Simulation summary

compound; space group; system; method; remark; result; observed
Pb4Te3S; R-3m; -; r2SCAN+rVV10; -; net magnetization 0.00 μB per atom; -
Sn3Ge; P-4m2; (113) surface; r2SCAN; -; surface energy per unit area 0.70 J/m^2; -
CdIn; I41md; -; r2SCAN; -; "mean interband contribution to Im ε between 800 and 2500 nm 68.8; average C_abs/V of a small sphere in water (λ = 700–1350 nm) 1.7 μm² per μm³; average C_abs/V of a small sphere in water (λ = 400–700 nm) 5.7 μm² per μm³"; -
Na2LiMgB6C6; P312; -; PBEsol; -; enthalpy of formation -0.10 eV atom⁻¹; -
MgAl4Te7(100); P1; -; r2SCAN; may be polar; surface energy per unit area 0.38 J/m^2; -
ZnMnS2; I-42d; (102) surface; r2SCAN; -; E_vac − E_VBM 6.13 eV; -
TiVH3; R3m; -; r2SCAN; -; bulk modulus K 132 GPa; -
Sr3LaAgMn2O9; P321; double counting: following, kelvin: 600; r2SCAN+DMFT at 600 K; -; magnetic-ion PDOS normalized to the total DOS at the poorer DMFT gap edge (0 when the gap is absent or determined by a wide band) 19 %; -
Pt2SnSiSe2; P21; temperature: 900, bands: hse06, carriers: holes, doping: 19; perturbation theory (r2SCAN); -; AMSET input high-frequency relative permittivity 18.2; -
MgCu6Ga6; Immm; (031) surface; r2SCAN; -; vacuum work function 4.46 eV; -
Ir3ZnGa4(102); P-4n2; -; r2SCAN; -; surface energy per unit area 1.56 J/m^2; -
aluminium nitride (AlN); -; temperature: 300, grain: 20; r2SCAN+rVV10; -; "maximum directional lattice thermal conductivity at 300 K from the Boltzmann transport equation with r2SCAN 359.40 W/mK; isotropic average of the lattice thermal conductivity tensor at 300 K without isotopic disorder (phonon Boltzmann equation, r2SCAN meta-GGA) 346.75 W/mK; 4-phonon to total scattering rate ratio for heat-carrying modes (phonon BTE, r2SCAN, 300 K) 2.0 %; Λ50 at 300 K (phonon BTE, r2SCAN) 279.5 nm; lattice thermal conductivity κa at 300 K from r2SCAN BTE calculations 359.40 W/mK; lattice thermal cond. κ_latt ∥ b (T = 300 K, r2SCAN, Boltzmann eq.) 359.40 W/mK"; thermal conductivity = 285 W/(m K) (300 K)
CdNi2O4; R-3m; -; r2SCAN; -; enthalpy of formation -1.11 eV atom⁻¹; -
MnAu7; Fm-3m; double counting: fixed, bands: r2scan, kelvin: 600; r2SCAN+DMFT at 600 K with a fixed double counting, paramagnetic, with an assumed rate for phonons; sensitive to the assumed scattering; Seebeck coefficient S at T = 600 K from dynamical mean-field theory 44 μV K⁻¹; -
Li2MgSiTe4; I-4; -; r2SCAN; -; static dielectric constant ε0 7.7; -
NbIn4S2; P-3m1; spin-orbit: if heavy; phonons alone in r2SCAN, at 300 K; -; "phonon-limited electrical resistivity at 300 K (r2SCAN, including any spin-orbit correction) 43.35 μΩ-cm; electron mean free path λ at 300 K (r2SCAN, with any SOC correction) 4.1 nm"; -